Calculated properties

Q: What does ωB97M-V/C-PCM//B3LYP-D4 with no outer waters give for the ligand-exchange equilibrium [Pb(C₂H₃N₃)(H₂O)₅]²⁺ + C₂H₃N₃ ⇌ [Pb(C₂H₃N₃)₂(H₂O)₃]²⁺ + 2 H₂O in water (ligand, in any protonation state: 1,2,4-triazole) (remark: the same calculation in ωB97M-V/SMD missed its lab check)?
A: The log10 of the binding constant at 25 °C is 0.3.

Q: What does PBE0-D3(BJ)/SMD//B3LYP-D4 with no outer waters give for [Bi(H₂O)₈]³⁺(aq) + Br⁻(aq) ⇌ [BiBr(H₂O)₇]²⁺(aq) + H₂O (remark: the same calculation in ωB97M-V/SMD missed its lab check; the method's mean absolute error on like measurements is 10.0 log units)?
A: The log10 of the binding constant at 25 °C is 10.0.

Q: What does ωB97M-V/SMD//B3LYP-D4 with 12 explicit outer waters give for the aqueous equilibrium [Ce(H2O)8]³⁺ + H2NSO3⁻ ⇌ [Ce(H2NSO3)(H2O)8]²⁺ (ligand, in any protonation state: sulfamate) (remark: this method missed its lab check; the method's mean absolute error on like measurements is 2.5 log units)?
A: The log10 of the binding constant at 25 °C is 4.0 and the standard Gibbs energy of reaction at 25 °C is -23.0 kJ/mol.

Q: What does r²SCAN-D4/SMD//B3LYP-D4 with no outer waters give for the conversion of aqueous [Co(H₂O)₆]²⁺ to [Co(C₆H₈N₃O₂)(H₂O)₃]⁺ with uptake of one C₆H₈N₃O₂⁻ and loss of 3 H₂O (ligand, in any protonation state: L-histidinate) (remark: the same calculation in ωB97M-V/SMD missed its lab check; the method's mean absolute error on like measurements is 10.1 log units)?
A: The log10 of the binding constant at 25 °C is 19.8.

Q: What does PBE0-D3(BJ)/SMD//B3LYP-D4 with 12 explicit outer waters give for the binding of C₂H₃O₂⁻ to [Fe(C₂H₃O₂)₂(H₂O)₄]⁺ in water to form [Fe(C₂H₃O₂)₃(H₂O)₃] and H₂O (ligand, in any protonation state: acetate) (remark: the same calculation in ωB97M-V/SMD missed its lab check; the method's mean absolute error on like measurements is 3.3 log units)?
A: The log10 of the binding constant at 25 °C is 3.5.

Task: estimate the PBE0-D3(BJ)/SMD//B3LYP-D4 with no outer waters result for the aqueous-phase ligand substitution step [Ru(C₃H₄N₂)(H₂O)₅]²⁺ + C₃H₄N₂ ⇄ [Ru(C₃H₄N₂)₂(H₂O)₄]²⁺ + H₂O (ligand, in any protonation state: imidazole) (remark: the same calculation in ωB97M-V/SMD missed its lab check; the method's mean absolute error on like measurements is 10.0 log units).
Answer: log10 of the binding constant at 25 °C 10.2

Q: What does ωB97M-V/SMD//B3LYP-D4 with 12 explicit outer waters plus a DLPNO-CCSD(T) correction found without them give for complex formation in water (C₂H₄NO₂⁻ + [Al(H₂O)₆]³⁺ ⇌ [Al(C₂H₄NO₂)(H₂O)₄]²⁺ + 2 H₂O) (ligand, in any protonation state: glycinate) (remark: the same calculation in ωB97M-V/SMD missed its lab check; the method's mean absolute error on like measurements is 2.3 log units)?
A: The log10 of the binding constant at 25 °C is 9.0.

Task: estimate the ωB97M-V/C-PCM//B3LYP-D4 with no outer waters result for the aqueous equilibrium [Mn(H₂O)₆]²⁺ + C₁₀H₁₂N₂O₈⁴⁻ ⇌ [Mn(C₁₀H₁₂N₂O₈)(H₂O)]²⁻ + 5 H₂O (ligand, in any protonation state: ethylenediaminetetraacetate) (remark: the same calculation in ωB97M-V/SMD missed its lab check).
Answer: log10 of the binding constant at 25 °C 52.9

Task: estimate the ωB97M-V/C-PCM//B3LYP-D4 with no outer waters result for complex formation in water (C₉H₆NO⁻ + [Ce(H₂O)₈]³⁺ ⇌ [Ce(C₉H₆NO)(H₂O)₆]²⁺ + 2 H₂O) (ligand, in any protonation state: 8-hydroxyquinolinate) (remark: the same calculation in ωB97M-V/SMD missed its lab check).
Answer: log10 of the binding constant at 25 °C 22.4

Q: What does r²SCAN-D4/SMD//B3LYP-D4 with 12 explicit outer waters give for the aqueous binding of C₃H₂O₄²⁻ to [VO(H₂O)₅]²⁺ yielding [VO(C₃H₂O₄)(H₂O)₃] + 2 H₂O (ligand, in any protonation state: malonate) (remark: the same calculation in ωB97M-V/SMD missed its lab check; the method's mean absolute error on like measurements is 2.9 log units; a structure keeps a stray imaginary mode)?
A: The log10 of the binding constant at 25 °C is 11.5.

Q: What does PBE0-D3(BJ)/SMD//B3LYP-D4 with 12 explicit outer waters give for the aqueous-phase ligand substitution step [Pb(NH₃)₂(H₂O)₃]²⁺ + NH₃ ⇄ [Pb(NH₃)₃(H₂O)₂]²⁺ + H₂O (remark: the same calculation in ωB97M-V/SMD missed its lab check; the method's mean absolute error on like measurements is 3.3 log units)?
A: The log10 of the binding constant at 25 °C is 1.2.

Task: estimate the LC-ωPBE-D3(BJ)/SMD//B3LYP-D4 with no outer waters result for the conversion of aqueous [Cu(H₂O)₆]²⁺ to [Cu(C₆H₅O₃)(H₂O)₄]⁺ with uptake of one C₆H₅O₃⁻ and loss of 2 H₂O (ligand, in any protonation state: maltolate) (remark: the same calculation in ωB97M-V/SMD missed its lab check; the method's mean absolute error on like measurements is 10.4 log units).
Answer: log10 of the binding constant at 25 °C 21.2